DFT results

According to r2SCAN+rVV10, Sc4SbTe3 (I4/mmm) has an E_f of -1.27 eV atom⁻¹.
According to HSEsol, InAlSb2 (P-4m2) has an E_f of -0.22 eV atom⁻¹.
According to DFT (r2SCAN), SnPd2Pa2 (Cmmm) has an E_f of -0.60 eV atom⁻¹.
At the DFT (r2SCAN) level, Mg5Au4Bi (P4/mmm) shows an E_f of -0.50 eV atom⁻¹.
According to DFT (r2SCAN), AlNb3C2 (P6_3/mmc) has an E_f of -0.64 eV atom⁻¹.
According to DFT (r2SCAN), Fe3GaGe2 (P6/mmm) has an E_f of -0.09 eV atom⁻¹.
As measured, HgTe (F-43m) has a formation enthalpy of -32.2 kJ/mol, or -0.167 eV/atom (cubic, 298 K). At the DFT (PBEsol) level, HgTe (F-43m) shows an E_f of -0.14 eV atom⁻¹.
At the DFT (r2SCAN) level, GaCaGe (P6_3/mmc) shows an E_f of -0.62 eV atom⁻¹.